Crystal  Symmetry  Case  Method  Vacuum work function [eV]
SiTeY2  I41/amd  (1 0 1) surface  r2SCAN+rVV10  3.86
AlAu3Mn  P21/m  (1 0 0) surface  r²SCAN  4.49
Hf4N4Nb  I4/m  (3 1 0) surface  r²SCAN  2.72
Y4Ga2O  I4/mmm  (101) surface  r²SCAN  2.60
Ru3Ti5  P4/mmm  (1 1 0) surface  r²SCAN  4.39
Ba2Bi3  Immm  (1 0 0) surface  r2SCAN+rVV10  3.06
HfNTi4  C2/c  (1 0 -1) surface  PBEsol  3.49
BiNbTi2  P42/mmc  (1 1 2) surface  LDA  3.91
CoPTa  Pnma  (2 1 0) surface  r²SCAN  4.39
In3Pt2  P-3m1  (01-11) surface  r2SCAN+rVV10  4.28
Heusler Co2SnZr  Fm-3m  (1 1 0) surface  r²SCAN  4.12
GaTa2  I4/mcm  (3 1 2) surface  r²SCAN  4.34
AsCuSiTi  P4/nmm  (1 1 2) surface  PBEsol  4.60
Pb2Pt  I4/mcm  (1 0 0) surface  r²SCAN  3.67
CaIn4Rh  Pmma  (2 1 1) surface  r²SCAN  3.99
Ta4GaSi  I422  (111) surface  r²SCAN  4.18